Computed values

| Crystal | Functional | Shortest bond from adsorbate C to surface Rh [Å] | Longest C-C bond length within the adsorbate [Å] | Longest C-H bond length within the adsorbate [Å] |
|---|---|---|---|---|
| CH3CCHC on Rh(100) | rev-vdW-DF2 | 1.92 | 1.50 | 1.11 |